DFT results

Crystal & Space group & System & experiment & Method & Calculated smallest direct gap [eV] \\
\hline
MgAl2Se4 & R-3m & - & - & TASK & 3.043 \\
Li2HgPbO4 & I-42m & - & - & r2SCANh & 1.493 \\
CsKNa2Se2 & P4mm & - & - & HSE & 2.940 \\
CuPt-ordered InAlP2 & R3m & +2% uniaxial strain along [0001] & Al0.5In0.5P (alloy, F-43m): smallest direct gap 2.61 eV (film, 6e+17 carriers per cm³, p-type cladding layer in laser structure, photoreflectance) & optB88-vdW & 1.327 \\